Computed values

compound, symmetry, theory, average volume per atom [Å³/atom]
YTi3N5, Cm, r²SCAN, 12
AlMo3O6, C2/m, r²SCAN, 11
PtAu2MoO6, P2/c, r²SCAN, 15
Cr2IrSe5, P2/c, r2SCAN+rVV10, 20